Crystal, Theory, Remark, log₁₀ of the rate coefficient in cm³ molecule⁻¹ s⁻¹ at 100 °C in the high-pressure limit, log₁₀ of the rate coefficient in cm³ molecule⁻¹ s⁻¹ at 200 °C in the high-pressure limit, log₁₀ of the rate coefficient in cm³ molecule⁻¹ s⁻¹ at 300 °C in the high-pressure limit, log₁₀ of the rate coefficient in cm³ molecule⁻¹ s⁻¹ at 400 °C in the high-pressure limit
gas-phase reaction CpRh(C4H6) + CH3SH → Rh(CH2CHCHCH2)(CH3S) + C5H6, transition-state theory with Eckart tunneling on r2SCAN-D4//ωB97X-D3(BJ), "the same calculation in ωB97M-V missed its lab check on rates; part of the path wasn't followed, so the barrier may be higher", -25.3, -22.2, -20.7, -19.7